Computed values

GGA-PBEsol predicts that RbAuH3 [I4/mmm] has a bulk modulus of 18 GPa.
GGA-PBEsol predicts that Na3TaSe4 [I-42m] has a volume of 32 Å³ per atom.
r2SCAN meta-GGA gives LaCu2BiO2Te2 [P4mm] a formation energy of -1.3 eV per atom.
B3LYP+SOC predicts that MgHgTe2 [P-4m2] has a calculated band gap of 1.2 eV.